First-principles data

1. InGa₂PSb₂ (Cm): PET-MAD-S 1.6 (machine-learned potential) (remark: without LO-TO splitting) highest Γ-point phonon frequency 334 cm^-1
2. Cs2Bi2O5 (P1), -0.75% uniaxial strain along [100]: DFT (r2SCAN) (remark: doubtful: this method may have relaxed the cell to another structure than the given one; without LO-TO splitting) highest Γ-point phonon frequency 610 cm^-1
3. Li2InGaSeTe3 (P1), at 6 GPa: PET-OMat-S (machine-learned potential) (remark: without LO-TO splitting) highest Γ-point phonon frequency 364 cm^-1
4. A15 V₃Ga, (001) in-plane biaxial strain of +3%: AM05 (remark: without LO-TO splitting) highest Γ-point phonon frequency 273 cm^-1